DFT results

α-cristobalite SiO2(101) with 4.9 single silanols per nm², band of the antisymmetric Mo-Cl stretch of Cl bonded to Mo (the higher in wavenumber of 2 such; one mode per cell) at the reacting site before the step O-MoCl4* + AlMe3 → O-MoMeCl3* + AlMe2Cl (earlier: MoCl5 binds at O-H and loses Cl as HCl), 1.6 nm² cell | r2SCAN+rVV10 | average length of the stretching bonds 2.246 Å | longitudinal interatomic force constant (Cartesian IFC) of the bond 14.7 eV/Å²
Ru(0001), with a quarter layer of O in hcp hollows (2×2), band of the C-C stretch of CH bonded to two C and Ru (the 3rd highest in wavenumber of 3 such; 3 modes per cell) at the reacting site after the step RuCp2 → C10H9Ru* + H* (RuCp2 dissociates at a C-H bond of a ring), 1.0 nm² per periodic cell | rev-vdW-DF2 (remark: the product may have lower forms) | average length of the stretching bonds 1.444 Å
β-Si3N4(0001) with NH2 and NH coverages of 6.0 and 6.0 nm⁻², band of the symmetric N-H stretch of weakly hydrogen-bonded NH2 bonded to Si (one mode per cell) at the reacting site after the step N-H* + RuCp2 → N-Ru(C5H5)* + CpH, 1.5 nm² per periodic cell | r2SCAN+rVV10 (remark: the product may have lower forms) | average length of the stretching bonds 1.013 Å | longitudinal interatomic force constant (Cartesian IFC) of the bond 40.6 eV/Å² | H-bond contact distance between H and C 2.41 Å
HfO2(-111) (monoclinic, clean surface), band of the symmetric C-H stretch of CH3 bonded to N (the higher in wavenumber of 2 such; 2 modes per cell) at the reacting site after the step SiMe2(NMe2)2 → SiMe2(NMe2)* + NMe2*, 1.3 nm² per periodic cell | PBEsol (remark: the product may have lower forms) | average length of the stretching bonds 1.107 Å
hydroxylated α-Al2O3(0001), with 15.3 bridging OH per nm², band of the Al-O stretch of OH bonded to two Al (mixed with the bend of OH bonded to two Al; one mode per cell) at the reacting site before the step O-H* + (O)2MoF4* → (O)3MoF3* + HF (earlier: MoF6 binds at O-H and loses F as HF, then the grafted group loses F as HF to another O-H), 1.4 nm² cell | r2SCAN+rVV10 | average length of the stretching bonds 1.801 Å | longitudinal interatomic force constant (Cartesian IFC) of the bond 12.0 eV/Å²
a-InGaZnO4 (6.9 OH/nm²), band of the W-O stretch of O bonded to Ga and W (mixed with the Ga-O stretch of O bonded to Ga and W; one mode per cell) at the reacting site before the step O-WF5* + H2O → O-WF4(OH)* + HF (earlier: WF6 binds at O-H and loses F as HF), 1.2 nm² per periodic cell | r2SCAN+rVV10 (remark: one small patch, and a learned potential made the glass) | average length of the stretching bonds 1.797 Å | longitudinal interatomic force constant (Cartesian IFC) of the bond 29.9 eV/Å² | fraction of the band's vibrational character from the assigned motion 74 %
Ge(100)-(2×1) with coadsorbed SH and H (one pair per dimer, all SH along one edge of the dimer row), band of the Hf-S stretch of S bonded to Ge and Hf (mixed with the Ge-S stretch of S bonded to Ge and Hf; one mode per cell) at the reacting site after the step S-H* + HfCl4 → S-HfCl3* + HCl, 1.3 nm² per periodic cell | PBEsol (remark: the product may have lower forms) | average length of the stretching bonds 2.410 Å
Si(001)-(2×1):H surface (termination intact outside the sites involved), band of the symmetric Ge-H stretch of GeH3 bonded to Sn (one mode per cell) at the reacting site after the step Ge2H6(g) → GeH3* + GeH3* (at the two atoms of one dimer (bare Si and bare Sn)), 2.4 nm² per periodic cell | r2SCAN+rVV10 (remark: the product may have lower forms) | average length of the stretching bonds 1.529 Å | longitudinal interatomic force constant (Cartesian IFC) of the bond 15.8 eV/Å²
θ_O = 0.5 ML on Mo(110), threefold hollow sites, (2×1), band of the symmetric Mo-S stretch of SH bonded to three Mo (one mode per cell) at the reacting site after the step H2S → SH* + H* (H2S dissociates at a bond to H), 1.1 nm² per periodic cell | PBEsol (remark: the product may have lower forms) | average length of the stretching bonds 2.476 Å